Formula, System, Method, Remark, "Infrared intensity (per cell, summed over both in-plane directions) [km/mol]"
amorphous SiO2 with a surface OH density of 4.1 nm⁻², "band of the bend of OH bonded to Si (mixed with the Si-O stretch of OH bonded to Si; motion of the slab's own bonds; the higher in wavenumber of 2 such; one mode per cell) at the reacting site before the step O-H* + SiCl4 → O-SiCl3* + HCl, 1.5 nm² per periodic cell", DFT-PBEsol, "not checked against measurements; one small patch, and a learned potential made the glass; less sure, as it couples to atoms that were held; rough, from few k-points", 280
bare silicon (001) surface with a 2×1 reconstruction, "band of the bend of SiH bonded to two Cl and Ge (the lower in wavenumber of 2 such; one mode per cell) at the reacting site after the step SiH2Cl2(g) → SiHCl2* + H* (at neighbouring atoms of two dimers in one row (bare Ge and bare Ge)), 2.4 nm² per periodic cell", DFT-PBEsol, "not checked against measurements; the product may have lower forms; rough, from few k-points", 91